Simulation summary

Formula  Space group  Functional  Remark  ΔE_mix vs. C2/m TiSn₂S₂Se₄ and C2/m TiSn₂S₂Te₄ [meV/atom]
monoclinic TiSn₂S₂Te₂Se₂  C2/m, #12  r²SCAN-L  doubtful: it includes the strain energy of another functional's geometry  4.971